First-principles data

Crystal  Symmetry  Case  Functional  Result
BaSc$_{2}$S$_{4}$  Pnma, orthorhombic  -  r2SCAN meta-GGA  rms displacement at 298 K (S, a) 0.086 Å; rms displacement at 298 K (S, b) 0.082 Å; rms displacement at 298 K (S, c) 0.089 Å
NaBa4Sb3O12  Im-3m  at 600 K  r2SCAN meta-GGA  frequency below which heat is carried in 100 nm grains (50%) 63 cm-1; frequency below which heat is carried in 100 nm grains (90%) 273 cm-1